First-principles data

FeB in No. 63, (001) surface plane, 5.9-Å-thick slab; PET-OMat-S (machine-learned potential); surface energy 3.03 J/m²
InGaN2 in No. 160, (11-20) surface plane, 8.5-Å-thick slab; DFT (PBE); surface energy 1.24 J/m²
WMoGeSi3 in No. 38, (010) surface plane, 9.2-Å-thick slab; DFT (PBEsol) (remark: doubtful: it includes the strain energy of another functional's geometry); surface energy 2.34 J/m²
HfSiC2 in R3m, (11-20) surface, 5.0 Å film; PET-MAD-S 1.6 (machine-learned potential); surface energy 1.87 J/m²
MgZnO2 in No. 166, (11-20) surface plane, 6.1-Å-thick slab; PBE+D3(BJ) (remark: doubtful: it includes the strain energy of another functional's geometry); surface energy 2.37 J/m²
TaNiSi2 in No. 31, (100) surface plane, 4.1-Å-thick slab; r2SCAN meta-GGA (remark: doubtful: it includes the strain energy of another functional's geometry); surface energy 1.34 J/m²
Mo2Re in No. 69, (001) surface plane, 19.9-Å-thick slab; DFT-LDA (remark: doubtful: it includes the strain energy of another functional's geometry); surface energy 3.37 J/m²
InBP2 in No. 156, (11-20) surface plane, 7.3-Å-thick slab; PBE+D3(BJ) (remark: doubtful: it includes the strain energy of another functional's geometry); surface energy 0.30 J/m²
AgCoNiAl3 in No. 156, (11-20) surface plane, 6.3-Å-thick slab; r2SCAN meta-GGA (remark: doubtful: it includes the strain energy of another functional's geometry); surface energy 1.52 J/m²
δ′-Ti2N, (100) surface plane, 4.1-Å-thick slab; AM05 (remark: doubtful: it includes the strain energy of another functional's geometry); surface energy 2.09 J/m²
layered LiCoO2, (11-20) surface plane, 8.4-Å-thick slab; SevenNet-l3i5 (machine-learned potential); surface energy 1.26 J/m²
orthorhombic TiNiSi in No. 62, (100) surface plane, 12.2-Å-thick slab; DFT (PBEsol); surface energy 2.96 J/m²
CoNiSnSi in P4mm, (110) surface, 4.5 Å film; PET-OMat-S (machine-learned potential); surface energy 0.78 J/m²
Y2Sc2AlPN4 in Imm2, (010) surface, 4.5 Å film; PET-OMat-S (machine-learned potential); surface energy 0.90 J/m²
RuAl2 in No. 139, (110) surface plane, 13.4-Å-thick slab; rSCAN (remark: doubtful: it includes the strain energy of another functional's geometry); surface energy 1.83 J/m²
YScInN3 in No. 107, (110) surface plane, 7.0-Å-thick slab; PET-MAD-S 1.6 (machine-learned potential); surface energy 1.07 J/m²